Calculated properties

[r²SCAN ΔSCF on r²SCAN+rVV10 geometries] bare monoclinic HfO2(001), Si atom (in F3Si; bonded to 3 F, and to O of the surface) of reacted SiF4 (split into F3Si (on Hf and O) and F (on Hf)), coverage 0.95 per nm² (remark: not checked against measurements; the surface is metastable, as it has a lower form; other products may be lower): Si 2p3/2 BE shift from Si with 4 bonded F neighbors in SiF4 vapor = -1.52 eV, initial-state component of the Si 2p3/2 binding energy shift with respect to Si coordinated by 4 F atoms in gaseous SiF4 = 0.25 eV, final-state component ΔE_final of the Si 2p3/2 shift from Si bonded to 4 F in SiF4 gas = -1.77 eV
[HSE06 hybrid DFT] diamond-cubic Ge [Fd-3m], vacancy–bismuth complex (V_Ge–Bi_Ge), at the measured lattice, charge -2, spin 1/2, about Cs symmetry, nucleus: Ge with 4 Ge at 2.45 to 2.46 Å, 4.24 Å from the atom with the most spin, mean of 2 alike (remark: probably depends on the cell's size; sensitive to the k-mesh; the isotropic part lacks core polarization): germanium-73 hyperfine tensor eigenvalue closest to zero = -2.12 MHz, ⁷³Ge A-tensor principal component (second largest in magnitude) = -2.21 MHz, largest-magnitude principal value of the ⁷³Ge hyperfine tensor = -5.52 MHz
[ωB97M-V with measured sublimation enthalpies] reaction Ru(acac)2(CO)2(g) + 1/2 Si2H6(g) → Ru(s) + SiH3OC(CH3)(CHC(CH3)(O))(g) + 7/2 CHCOH(g) + 1/4 O2(g), acac: acetylacetonate (remark: this method missed its lab check): enthalpy change of the reaction at 298 K = 10.04 eV
[HSE06 + transition-state theory with a kT/h prefactor] near-interface Si dangling bond with three O neighbours in SiO2 on the polar 4H-SiC surfaces, 4.6 Å into the amorphous SiO2 from interface 1, the Si face, (0001), of 4H-SiC against SiO2, total charge 0, reaction: Si-H + H2S → Si-SH + H2 (remark: one path at one site in one model; an end point may not be fully relaxed; the path dips below its end; the products have a lower arrangement; not checked against measurements): log10 of the backward rate constant in s⁻¹, including ZPE correction, at 125 °C = -15.6, log10 of the backward rate constant in s⁻¹, including ZPE correction, at 400 °C = -3.7
[HSE06 + one-dimensional multiphonon theory] m-ZrO2, oxygen-site nitrogen, O sublattice position coordinated by 3 Zr atoms, mean separation 2.09 Å, total spin magnetization 1 μB (charge state 0), 0 μB (charge state -1), metastable state of the -1 defect (remark: one charge is never the lowest (negative U); the host also self-traps holes; other routes probably dominate; near or past the s-wave limit, so it only shows fast capture; such values missed their lab check badly, and real capture can be far faster): direct non-radiative multiphonon capture cross-section for holes at 300 K, defect initially in charge state -1 = 4.5e-15 cm², direct non-radiative multiphonon capture cross-section for holes at 450 K, defect initially in charge state -1 = 6.7e-15 cm², nonradiative hole capture coefficient at 300 K, direct multiphonon emission, for a centre initially in charge state -1 = 2.9e-08 cm³/s, E_a of the hole-capture cross-section σ_p(T) around 300 K (initial charge state q = -1) = 0.02 eV
[harmonic transition-state theory on r²SCAN+rVV10//rev-vdW-DF2] SiH2I2(ads) → SiH2I(ads) + I(ads) on iPr-dad-precovered (0.6 nm⁻²) Co/Si-terminated CoSi(100), 1.56 nm² cell, iPr-dad: 1,4-diisopropyl-1,4-diazabutadiene (remark: the same calculation in rev-vdW-DF2 missed its lab check on clean surfaces' barriers; an adsorbed state may be short-lived; it may split as it lands; the slab's lower magnetic state isn't used): log10(k_1/s⁻¹), forward step, T = 200 °C = 11.8, log10(k_1/s⁻¹), forward step, T = 300 °C = 12.0, log10(k_1/s⁻¹), forward step, T = 400 °C = 12.2
[r2SCAN meta-GGA] gallium dangling bond back-bonded to three N atoms with an Br atom added, near the interface of SiO2 on the polar faces of GaN, in the GaN, 0.7 Å away from interface 1 with SiO2, gallium face (0001) (remark: one site in one model; a lower structure may be missing; the passivant also bonds to other atoms; the passivant doesn't stay bonded at the defect; the defect moves or rebonds away from this site; the same calculation in HSE06 missed its lab check): +2/0 CTL relative to the GaN VBM = 0.01 eV
[HSE06 ΔSCF on r²SCAN geometries] amorphous In-Ga mixed oxide with a molar In-to-Ga ratio of 1:2, Ga atom (neighbours O at 1.83, 1.98, 2.10 and 2.21 Å; H at 1.56 Å; nearest metal Ga at 2.95 Å; 1.56 Å from the defect) at an O vacancy holding two H (charge 0; as two H on metals; the missing O was bonded to 3 Ga; nearest metals Ga at 1.9 Å, Ga at 2.3 Å, Ga at 2.4 Å, Ga at 2.9 Å and Ga at 3.0 Å) (remark: not checked against measurements; a learned potential made the glass): E_B(Ga 2p) − ⟨E_B(Ga 2p, defect-free film)⟩ = -0.22 eV
[optB88-vdW//rev-vdW-DF2] reaction H2* + I* → HI* + H* on Al/Cu-terminated η2-CuAl(001) (axes b < c < a) (remark: not checked against measurements): reaction energy at infinite separation of the adsorbed species = 1.38 eV
[r²SCAN+rVV10] freestanding rutile-type SnO2 (P42/mnm) nanosheet with (110) faces and a thickness of 6 cation layers, 2×1 cell, bare, 1 Ge_Sn per 43 Å² cell, dopants in the second cation layer (remark: this method missed its lab check): segregation energy of Ge from the film's middle, negative if favorable = -0.046 eV per Ge
[r²SCAN on r²SCAN+rVV10 geometries] clean rutile-TiO2(110) slab, C atom (in C2H3O2; bonded to 2 O and C) of reacted acetic acid (split into C2H3O2 (on Ti) and H (on O)), adsorbate coverage of 0.87 per nm² (remark: other products may be lower): C Bader charge (ground state) = 1.62 e
[optB88-vdW//rev-vdW-DF2] reaction Rh(acac)(cod)* → Rh(cyclo[CCH2CH2CHCHCH2CH2CH])(acac)* + H* on Rh(211) precovered with 7.9 O per nm², 1.78 nm² cell, acac: acetylacetonate, cod: 1,5-cyclooctadiene (remark: the same calculation in rev-vdW-DF2 missed its lab check on clean surfaces' barriers; the surface itself rearranges; the clean surface was searched harder than the layer; it binds differently on the clean surface): TS energy shift, covered minus clean surface, gas-referenced = 2.28 eV
[optB88-vdW on rev-vdW-DF2 geometries] bare MgO(100) surface, ordered monolayer of the alcohol C10H5F17O (R-OH → RO* + H*, R = 1H,1H,2H,2H-perfluorodecyl, H* on a surface anion), packing density 3.79 molecules/nm², 2 per supercell (remark: this kind of calculation missed its lab check; such changes were mostly too negative; protons moved, so the layer isn't quite the equation's product): surface-dipole contribution to the work function change on coating (vacuum-level step, no band bending) = 1.21 eV
[HISS] cubic diamond (C), palladium on a lattice site, μ_tot(q = +2) = 0 μB, μ_tot(q = +1) = 1 μB (remark: such values missed their lab check): ΔE_rel at q = +2, initial geometry q = +1 = 0.30 eV, Huang–Rhys factor S for relaxation in charge state +2 from the geometry of charge state +1 = 8.3, accepting-mode phonon energy ħΩ for charge state +2, along the +2/+1 configuration coordinate = 36 meV, ΔE_rel at q = +1, initial geometry q = +2 = 0.32 eV, Huang–Rhys factor S for relaxation in charge state +1 from the geometry of charge state +2 = 8.6, accepting-mode phonon energy ħΩ for charge state +1, along the +2/+1 configuration coordinate = 37 meV
[r²SCAN+rVV10//rev-vdW-DF2] reaction MoCp2Cl2* → Mo(cyclo[CCHCHCHCH])CpCl2* + H* on Mo(110) precovered with 1.7 (Cp) per nm², slab area 1.75 × 10⁻¹⁴ cm² per cell (remark: the same calculation in rev-vdW-DF2 missed its lab check on clean surfaces' barriers; an adsorbed state may be short-lived; the barrier may be too low, as DFT didn't follow the whole path): forward barrier E_a,fwd, referenced to the adsorbed reactant = 0.45 eV
[rev-vdW-DF2] solid Au(C12H27P)(C6H9) (C12H27P has SMILES CC(C)(C)P(C(C)(C)C)C(C)(C)C, C6H9 has SMILES [C-]#CC(C)(C)C), molecular crystal, space group Pna21, 4 formula units per primitive cell: average length of the Au–C bonds = 1.991 angstrom, average length of the Au–P bonds = 2.320 angstrom, intermolecular d_min(C···H) = 2.69 angstrom, intermolecular d_min(H···H) = 2.27 angstrom, intermolecular d_min(C···C) = 3.61 angstrom, intermolecular d_min(Au···C) = 3.85 angstrom
[HSE06 on r²SCAN geometries] amorphous In-Ga mixed oxide with a molar In-to-Ga ratio of 2:1, Ga atom (bonded to 4 O; 3.48 Å from the defect) at an O vacancy holding one H (charge -1; as H on metal; the missing O was bonded to 3 In and 1 Ga; nearest metals In at 1.9 Å, Ga at 2.1 Å, In at 2.1 Å, In at 2.6 Å and In at 3.3 Å) (remark: such values missed their lab check; a learned potential made the glass; the structure isn't a minimum in HSE06; it may ionize in a larger cell; metals trap two of the electrons, and in HSE06 such forms are almost never as stable as charge +1): ⁷¹Ga quadrupole coupling constant (C_Q) = 15.4 MHz
[r²SCAN+rVV10] (111)-oriented CaF2 surface, ligand transfer F* + HCl → Cl* + HF, which hands Cl to a top Ca atom (originally bonded to 7 F), periodic surface cell, 1.52 nm² in area: Cl-Ca separation at the saddle point (bond formed in the reaction) = 3.46 angstrom, H-F separation at the saddle point (bond formed in the reaction) = 1.05 angstrom, r(H-Cl) at the TS, bond broken = 1.65 angstrom, r(F-Ca) at the TS, bond broken = 2.82 angstrom, lower bound on the imaginary frequency of the first-order saddle point = 67 cm⁻¹
[HISS] interstitial hydrogen near the interface of SiO2 with Si0.5Ge0.5(001) pseudomorphically strained to Si, 8.6 Å into Si0.5Ge0.5 from interface 1, bonded to 1 Ge + 1 Si at charge +1 and to 1 Si at charge -1 (remark: one site in one model; a metastable level in HSE06; includes a wider rearrangement of the stack; the same calculation in HSE06 missed its lab check): +1/0 CTL relative to the Si0.5Ge0.5 VBM = 0.78 eV, 0/-1 CTL relative to the Si0.5Ge0.5 VBM = 0.20 eV
[r²SCAN on r²SCAN+rVV10 geometries] 2H-phase MoTe2 (P63/mmc) with 4.17% Tc-for-Mo substitution (dopant concentration 5.4×10²⁰ cm⁻³), no SOC, bulk layered, periodic neutral dopants at the undoped r2SCAN+rVV10 lattice constants, mm2 site (remark: not checked against measurements; another form is close in energy, and other methods may prefer it; other states lie between the host-like edges): computed doped-minus-undoped band gap difference using the host-like band edges = -0.003 eV
[r²SCAN+rVV10] silicon (100) surface (2×1) whose dimers each carry one hydrogen atom and one OH group, with all the groups on the same side of the row, Cl atom (in Cl2S, which has no bond to the surface; bonded to S; one of 2 alike) of reacted SOCl2 (split into Cl2S (with no bond to the surface) and O (on Si)), adsorbate coverage of 0.85 per nm² (remark: the surface is metastable, as it has a lower form; other products may be lower): d(Cl–S) = 2.03 angstrom, height relative to the topmost heavy atom of the surface before adsorption = 2.4 angstrom
[LAK on r²SCAN geometries] amorphous In-Zn mixed oxide with a molar In-to-Zn ratio of 2:1, O atom (neighbours Zn at 1.92 Å (which has 3 O), In at 2.14 Å (6 O), In at 2.16 Å (4 O), Zn at 2.16 Å (4 O); 2.55 Å from the defect) at an O vacancy with one H 2.6 Å away (charge 0; as H on metal; the missing O was bonded to 3 In and 1 Zn; the metals nearest to the vacant site are In at 1.8 Å, Zn at 1.9 Å, In at 2.2 Å, In at 2.7 Å and In at 3.4 Å) (remark: a learned potential made the glass; the structure isn't a minimum in HSE06; it may ionize in a larger cell; this form is never the stable one in HSE06): l = 0 component of the spin population in the atom's PAW augmentation sphere = 0.005 electrons, p contribution to the atom's net spin in its projector augmented-wave (PAW) sphere = 0.051 electrons
[r²SCAN molecular dynamics] copper (111) (clean starting surface, added oxygen coverage 13.7 nm⁻²), recoil ejection of Cu from the surface, kick along the outward normal to Cu, 4 Cu-Cu and 2 Cu-O bonds to the surface, 0.93 Å below the highest atom, 0.66 nm² cell at 0 K, one trajectory at 7.974 eV recoil: pull-back force on Cu at 97.8 fs = 1.41 eV/Å, pull-back force on Cu at 121.79 fs = 0.58 eV/Å, pull-back force on Cu at 148.79 fs = 0.43 eV/Å, pull-back force on Cu at 175.79 fs = 0.21 eV/Å
[r²SCAN+rVV10] vacuum-separated Hf0.5Zr0.5O2 (101) slab containing 8 cation planes and constructed from the non-centrosymmetric orthorhombic structure (space group Pca2_1), polar axis [001], Hf planes alternating with Zr planes, 1×2 cell, 1 × (O²⁻ adsorbed on the + face, O²⁻ removed from the − face) per 74 Å² cell (remark: not checked against measurements): surface energy per unit area (mean of both faces) = 2.1 J m⁻², ΔE vs. bulk monoclinic (P21/c) = 630.7 meV per cation, ΔE_bulk of the parent phase relative to the m-phase (P21/c) = 38.7 meV per cation, electron potential energy in vacuum outside the positive polar surface minus that outside the negative one = 0.69 eV